Simulation summary

With r2SCAN, we obtain for an O atom (neighbours Zn at 1.95 Å (which has 4 O), Zn at 1.99 Å (5 O), Zn at 2.05 Å (4 O), In at 2.31 Å (5 O); H at 2.22 Å; 2.22 Å from the defect) at interstitial H (charge 0; as H on metal; nearest metals Zn at 1.8 Å, Zn at 2.0 Å, In at 2.3 Å, In at 3.0 Å and Zn at 3.1 Å) in amorphous indium-zinc oxide (1:3 In:Zn) (remark: a learned potential made the glass; the structure isn't a minimum in HSE06; this form is never the stable one in HSE06) a s-like net spin within the atom's PAW radius of 0.006 electrons and an atomic p spin population (PAW sphere) of 0.138 electrons. With LAK on r2SCAN geometries, we obtain for a Ga atom (neighbours O at 1.87, 1.88, 1.89, 1.96 and 1.98 Å; nearest metal Zn at 2.82 Å; 4.97 Å from the defect) at an O vacancy (charge +1; the missing O was bonded to 2 Ga and 2 Zn; nearest metals Ga at 1.8 Å, Zn at 2.0 Å, Zn at 2.3 Å, Ga at 2.4 Å and Ga at 3.6 Å) in amorphous InGaZnO4 quenched at 3 K/ps (remark: a learned potential made the glass; this form is never the stable one in HSE06) a s-like net spin within the atom's PAW radius of 0.003 electrons, an atomic p spin population (PAW sphere) of 0.005 electrons and a d-projected spin population within the atomic PAW sphere of 0.002 electrons. With r2SCAN, we obtain for an H atom (neighbours Zn at 1.61 Å (which has 3 O), Zn at 1.68 Å (3 O); nearest O at 2.61 and 2.89 Å) at an O vacancy holding one H (charge 0; as H on metal; the missing O was bonded to 1 Ga and 3 Zn; nearest metals Ga at 2.0 Å, Zn at 2.0 Å, Zn at 2.3 Å, Zn at 2.6 Å and Ga at 3.5 Å) in amorphous gallium-zinc oxide (1:2 Ga:Zn) (remark: a learned potential made the glass; this form is never the stable one in HSE06) a s-like net spin within the atom's PAW radius of 0.006 electrons. With r2SCAN, we obtain for a Ga atom (neighbours O at 1.86, 1.93, 1.93 and 1.99 Å; nearest metal Ga at 2.90 Å; 1.85 Å from the defect) at an O vacancy (charge +1; the missing O was bonded to 3 Ga; nearest metals Ga at 1.8 Å, Ga at 1.8 Å, Ga at 2.8 Å, Ga at 3.1 Å and Ga at 3.6 Å) in amorphous Ga2O3 (remark: a learned potential made the glass; this form is never the stable one in HSE06) a s-like net spin within the atom's PAW radius of 0.044 electrons, an atomic p spin population (PAW sphere) of 0.043 electrons and a d-projected spin population within the atomic PAW sphere of 0.012 electrons. Calculations on a Zn atom (neighbours O at 1.91, 1.94, 2.05 and 2.08 Å; H at 1.99 Å; nearest metal In at 2.99 Å; 1.99 Å from the defect) at interstitial H (charge 0; as H on metal; nearest metals Zn at 2.0 Å, In at 2.2 Å, Zn at 2.6 Å, In at 2.8 Å and In at 3.1 Å) in a-InGaZnO (In:Ga:Zn = 4:1:1) with r2SCAN (remark: a learned potential made the glass; the structure isn't a minimum in HSE06; this form is never the stable one in HSE06) yield a s-like net spin within the atom's PAW radius of -0.010 electrons, an atomic p spin population (PAW sphere) of -0.006 electrons and a d-projected spin population within the atomic PAW sphere of 0.036 electrons. With HSE06 on r2SCAN geometries, we obtain for a Ga atom (neighbours O at 1.80, 1.82, 1.85 and 1.89 Å; nearest metal Zn at 2.84 Å; 2.59 Å from the defect) at interstitial H (charge 0; as H on metal; nearest metals Zn at 1.9 Å, In at 2.0 Å, Ga at 2.6 Å, In at 2.9 Å and Zn at 3.0 Å) in a-InGaZnO (In:Ga:Zn = 3:1:2) (remark: a learned potential made the glass; the structure isn't a minimum in HSE06; this form is never the stable one in HSE06) a s-like net spin within the atom's PAW radius of -0.001 electrons, an atomic p spin population (PAW sphere) of -0.003 electrons and a d-projected spin population within the atomic PAW sphere of -0.001 electrons. With LAK on r2SCAN geometries, we obtain for a Zn atom (neighbours O at 1.87, 1.93 and 2.12 Å; nearest metal In at 2.90 Å; 2.32 Å from the defect) at an O vacancy holding one H (charge 0; as H on metal; the missing O was bonded to 2 In and 2 Zn; nearest metals In at 2.0 Å, Zn at 2.1 Å, In at 2.2 Å, Zn at 2.3 Å and Zn at 3.0 Å) in amorphous indium-zinc oxide (1:1 In:Zn) (remark: a learned potential made the glass; it may ionize in a larger cell; this form is never the stable one in HSE06) a s-like net spin within the atom's PAW radius of 0.026 electrons, an atomic p spin population (PAW sphere) of 0.041 electrons and a d-projected spin population within the atomic PAW sphere of 0.016 electrons. Calculations on an O atom (neighbours Zn at 1.91 Å (which has 4 O), Zn at 1.95 Å (3 O), Zn at 1.97 Å (4 O), Zn at 2.11 Å (4 O); 2.5 Å from the defect) at an O vacancy holding two H (charge +1; as two H on metals; the missing O was bonded to 1 In and 3 Zn; nearest metals Zn at 1.7 Å, In at 1.9 Å, Zn at 2.2 Å, Zn at 2.7 Å and In at 3.2 Å) in amorphous indium-zinc oxide (1:2 In:Zn) with r2SCAN (remark: a learned potential made the glass; this form is never the stable one in HSE06) yield a s-like net spin within the atom's PAW radius of 0.003 electrons and an atomic p spin population (PAW sphere) of 0.076 electrons. With r2SCAN, we obtain for an In atom (neighbours O at 2.11, 2.13, 2.24, 2.43, 2.63 and 2.63 Å; nearest metal Ga at 2.96 Å; 1.92 Å from the defect) with the most spin in its sphere at an O vacancy (charge +1; the missing O was bonded to 3 In and 1 Ga; nearest metals Ga at 1.7 Å, In at 1.9 Å, In at 2.4 Å, In at 3.2 Å and Ga at 3.4 Å) in amorphous indium-gallium oxide (3:1 In:Ga) (remark: a learned potential made the glass; it may ionize in a larger cell; this form is never the stable one in HSE06) a s-like net spin within the atom's PAW radius of 0.090 electrons, an atomic p spin population (PAW sphere) of 0.056 electrons and a d-projected spin population within the atomic PAW sphere of 0.005 electrons. Calculations on an In atom (neighbours O at 2.12, 2.15, 2.17, 2.20 and 2.25 Å; nearest metal Ga at 3.00 Å; 2.13 Å from the defect) at an O vacancy (charge +1; the missing O was bonded to 1 In, 1 Ga and 1 Zn; nearest metals Ga at 1.7 Å, In at 2.1 Å, Zn at 2.4 Å, In at 3.5 Å and In at 3.5 Å) in amorphous In-Ga-Zn oxide (In:Ga:Zn = 1:1:4) with HSE06 on r2SCAN geometries (remark: a learned potential made the glass; it may ionize in a larger cell; this form is never the stable one in HSE06) yield a s-like net spin within the atom's PAW radius of 0.023 electrons, an atomic p spin population (PAW sphere) of 0.017 electrons and a d-projected spin population within the atomic PAW sphere of 0.005 electrons. With LAK on r2SCAN geometries, we obtain for a Ga atom (neighbours O at 1.85, 1.85, 1.88 and 1.89 Å; nearest metal Ga at 2.74 Å; 5.07 Å from the defect) at an O vacancy (charge +1; the missing O was bonded to 1 In, 1 Ga and 2 Zn; nearest metals In at 1.8 Å, Zn at 2.4 Å, Zn at 2.4 Å, Ga at 2.7 Å and Zn at 3.4 Å) in a-InGaZnO (In:Ga:Zn = 1:1:2) (remark: a learned potential made the glass; this form is never the stable one in HSE06) a s-like net spin within the atom's PAW radius of 0.002 electrons, an atomic p spin population (PAW sphere) of 0.004 electrons and a d-projected spin population within the atomic PAW sphere of 0.001 electrons. Calculations on a Zn atom (neighbours O at 1.91, 1.95 and 2.02 Å; nearest metal Zn at 2.66 Å; 2.32 Å from the defect) at an O vacancy (charge +1; the missing O was bonded to 1 In and 3 Zn; nearest metals Zn at 1.3 Å, Zn at 1.7 Å, Zn at 2.3 Å, In at 2.6 Å and Zn at 3.3 Å) in amorphous indium-zinc oxide (1:5 In:Zn) with r2SCAN (remark: a learned potential made the glass; it may ionize in a larger cell; this form is never the stable one in HSE06) yield a s-like net spin within the atom's PAW radius of 0.002 electrons, an atomic p spin population (PAW sphere) of 0.000 electrons and a d-projected spin population within the atomic PAW sphere of 0.006 electrons. Calculations on an O atom (neighbours Ga at 1.82 Å (which has 4 O), Ga at 1.87 Å (4 O), Ga at 2.00 Å (4 O); 2.22 Å from the defect) at an O vacancy (charge +1; the missing O was bonded to 2 Ga and 1 Zn; nearest metals Ga at 1.8 Å, Ga at 2.1 Å, Zn at 2.4 Å, Ga at 2.8 Å and Ga at 3.2 Å) in amorphous gallium-zinc oxide (5:1 Ga:Zn) with HSE06 on r2SCAN geometries (remark: a learned potential made the glass; this form is never the stable one in HSE06) yield a s-like net spin within the atom's PAW radius of 0.012 electrons and an atomic p spin population (PAW sphere) of 0.055 electrons. With r2SCAN, we obtain for a Zn atom (neighbours O at 1.94, 1.97, 1.97 and 2.04 Å; nearest metal Zn at 2.97 Å; 2.79 Å from the defect) at interstitial H (charge 0; as H on metal; nearest metals Zn at 1.8 Å, Zn at 1.9 Å, Zn at 2.2 Å, Zn at 2.6 Å and Zn at 2.8 Å) in amorphous gallium-zinc oxide (1:1 Ga:Zn) (remark: a learned potential made the glass; the structure isn't a minimum in HSE06; this form is never the stable one in HSE06) a s-like net spin within the atom's PAW radius of -0.001 electrons, an atomic p spin population (PAW sphere) of -0.001 electrons and a d-projected spin population within the atomic PAW sphere of 0.002 electrons. Calculations on a Ga atom (neighbours O at 1.81, 1.86, 1.87 and 1.89 Å; nearest metal In at 2.92 Å; 3.98 Å from the defect) at an O vacancy (charge +1; the missing O was bonded to 1 In and 2 Ga; nearest metals Ga at 1.9 Å, In at 2.2 Å, Ga at 2.4 Å, Ga at 3.4 Å and Ga at 3.7 Å) in amorphous indium-gallium oxide (1:5 In:Ga) with LAK on r2SCAN geometries (remark: a learned potential made the glass; this form is never the stable one in HSE06) yield a s-like net spin within the atom's PAW radius of 0.003 electrons, an atomic p spin population (PAW sphere) of 0.002 electrons and a d-projected spin population within the atomic PAW sphere of 0.001 electrons. With HSE06 on r2SCAN geometries, we obtain for a Ga atom (neighbours O at 1.81, 1.84 and 1.91 Å; nearest metal Ga at 3.04 Å; 1.77 Å from the defect) with the most spin in its sphere at an O vacancy (charge +1; the missing O was bonded to 1 In and 2 Ga; nearest metals Ga at 1.8 Å, Ga at 2.0 Å, In at 2.3 Å, Ga at 3.4 Å and Zn at 3.6 Å) in a-InGaZnO (In:Ga:Zn = 2:3:1) (remark: a learned potential made the glass; this form is never the stable one in HSE06) a s-like net spin within the atom's PAW radius of 0.103 electrons, an atomic p spin population (PAW sphere) of 0.100 electrons and a d-projected spin population within the atomic PAW sphere of 0.008 electrons. Calculations on an In atom (neighbours O at 2.10, 2.14, 2.16 and 2.17 Å; nearest metal Ga at 2.98 Å; 1.85 Å from the defect) at an O vacancy (charge +1; the missing O was bonded to 1 In and 2 Ga; nearest metals Ga at 1.7 Å, In at 1.8 Å, Ga at 2.8 Å, Zn at 3.3 Å and Ga at 3.4 Å) in amorphous In-Ga-Zn oxide (In:Ga:Zn = 1:2:1) with r2SCAN (remark: a learned potential made the glass; this form is never the stable one in HSE06) yield a s-like net spin within the atom's PAW radius of 0.075 electrons, an atomic p spin population (PAW sphere) of 0.059 electrons and a d-projected spin population within the atomic PAW sphere of 0.008 electrons. With r2SCAN, we obtain for an In atom (neighbours O at 2.11, 2.12, 2.15, 2.21, 2.25 and 2.39 Å; nearest metal Zn at 2.93 Å; 5.15 Å from the defect) at an O vacancy (charge +1; the missing O was bonded to 1 In, 1 Ga and 2 Zn; nearest metals Ga at 1.8 Å, Zn at 2.2 Å, Zn at 2.3 Å, In at 2.5 Å and Zn at 3.5 Å) in a-InGaZnO (In:Ga:Zn = 2:1:3) (remark: a learned potential made the glass; this form is never the stable one in HSE06) a s-like net spin within the atom's PAW radius of 0.002 electrons, an atomic p spin population (PAW sphere) of 0.001 electrons and a d-projected spin population within the atomic PAW sphere of 0.001 electrons. With LAK on r2SCAN geometries, we obtain for an In atom (neighbours O at 2.04, 2.05, 2.11 and 2.14 Å; nearest metal Ga at 3.37 Å; 4.79 Å from the defect) at an O vacancy (charge +1; the missing O was bonded to 3 Ga; nearest metals Ga at 1.9 Å, Ga at 2.2 Å, Ga at 2.2 Å, Ga at 3.3 Å and In at 3.3 Å) in amorphous In-Ga oxide (In:Ga = 1:1) (remark: a learned potential made the glass; it may ionize in a larger cell; this form is never the stable one in HSE06) a s-like net spin within the atom's PAW radius of 0.005 electrons, an atomic p spin population (PAW sphere) of 0.002 electrons and a d-projected spin population within the atomic PAW sphere of 0.001 electrons. Calculations on a Zn atom (neighbours O at 1.90, 1.95 and 2.09 Å; nearest metal Zn at 2.82 Å; 1.38 Å from the defect) at an O vacancy holding one H (charge 0; as H on metal; the missing O was bonded to 1 Ga and 3 Zn; nearest metals Zn at 1.4 Å, Ga at 1.8 Å, Ga at 3.2 Å, Zn at 3.4 Å and Ga at 3.6 Å) in a-InGaZnO (In:Ga:Zn = 1:3:2) with LAK on r2SCAN geometries (remark: a learned potential made the glass; this form is never the stable one in HSE06) yield a s-like net spin within the atom's PAW radius of 0.031 electrons, an atomic p spin population (PAW sphere) of 0.035 electrons and a d-projected spin population within the atomic PAW sphere of 0.011 electrons. Calculations on a Ga atom (neighbours O at 1.86, 1.87, 1.94, 1.95 and 2.21 Å; nearest metal Ga at 2.73 Å; 2.01 Å from the defect) at an O vacancy holding one H (charge 0; as H on metal; the missing O was bonded to 2 Ga and 1 Zn; nearest metals Ga at 1.9 Å, Ga at 2.0 Å, Zn at 2.1 Å, Ga at 2.6 Å and Zn at 3.1 Å) in amorphous gallium-zinc oxide (2:1 Ga:Zn) with HSE06 on r2SCAN geometries (remark: a learned potential made the glass; this form is never the stable one in HSE06) yield a s-like net spin within the atom's PAW radius of 0.005 electrons, an atomic p spin population (PAW sphere) of 0.004 electrons and a d-projected spin population within the atomic PAW sphere of 0.001 electrons. With r2SCAN, we obtain for an In atom (neighbours O at 2.11, 2.15, 2.16, 2.24, 2.34 and 2.53 Å; nearest metal Ga at 3.14 Å; 2.52 Å from the defect) at interstitial H (charge 0; as H on metal; nearest metals Zn at 1.7 Å, In at 2.5 Å, Ga at 2.6 Å, In at 2.7 Å and In at 2.7 Å) in a-InGaZnO (In:Ga:Zn = 2:1:1) (remark: a learned potential made the glass; this form is never the stable one in HSE06) a s-like net spin within the atom's PAW radius of -0.004 electrons, an atomic p spin population (PAW sphere) of -0.002 electrons and a d-projected spin population within the atomic PAW sphere of 0.003 electrons. Calculations on an O atom (neighbours Zn at 1.90 Å (which has 4 O), Zn at 1.94 Å (4 O), In at 2.08 Å (4 O); 3.11 Å from the defect) at an O vacancy (charge +1; the missing O was bonded to 3 In; nearest metals In at 2.1 Å, In at 2.2 Å, In at 2.6 Å, In at 3.3 Å and Zn at 3.5 Å) in a-InGaZnO (In:Ga:Zn = 2:1:2) with HSE06 on r2SCAN geometries (remark: a learned potential made the glass; this form is never the stable one in HSE06) yield a s-like net spin within the atom's PAW radius of 0.006 electrons and an atomic p spin population (PAW sphere) of 0.049 electrons. With HSE06 on r2SCAN geometries, we obtain for a Zn atom (neighbours O at 1.95, 2.07 and 2.17 Å; H at 1.65 Å; nearest metal Zn at 2.80 Å; 1.65 Å from the defect) at an O vacancy holding one H (charge 0; as H on metal; the missing O was bonded to 1 In and 3 Zn; nearest metals Zn at 1.9 Å, Zn at 2.0 Å, In at 2.2 Å, Zn at 2.2 Å and Zn at 3.1 Å) in a-InGaZnO (In:Ga:Zn = 5:1:6) (remark: a learned potential made the glass; it may ionize in a larger cell; this form is never the stable one in HSE06) a s-like net spin within the atom's PAW radius of 0.028 electrons, an atomic p spin population (PAW sphere) of 0.038 electrons and a d-projected spin population within the atomic PAW sphere of 0.006 electrons. With HSE06 on r2SCAN geometries, we obtain for an In atom (neighbours O at 2.08, 2.12, 2.19, 2.19, 2.22 and 2.29 Å; nearest metal In at 3.01 Å; 4.08 Å from the defect) at interstitial H (charge 0; as H on metal; nearest metals In at 2.0 Å, In at 2.1 Å, Zn at 3.1 Å, In at 3.2 Å and In at 3.5 Å) in amorphous indium-zinc oxide (5:1 In:Zn) (remark: a learned potential made the glass; the structure isn't a minimum in HSE06; this form is never the stable one in HSE06) a s-like net spin within the atom's PAW radius of -0.002 electrons, an atomic p spin population (PAW sphere) of 0.001 electrons and a d-projected spin population within the atomic PAW sphere of 0.005 electrons.